{"formula": "an O vacancy holding one H in amorphous InGaZnO4 of low density (5.24 g/cm³)", "xc": "DFT (r2SCAN)", "remark": "a learned potential made the glass; not checked against measurements; the RPA puts such levels lower in energy; some of its traps are shallow in r2SCAN, and may ionise in a larger cell", "σ of ε(+1/-1) over sites [eV]": 0.23, "standard deviation of the (+1/-1) charge transition level over sites, after any downhill hop in each charge state [eV]": 0.22}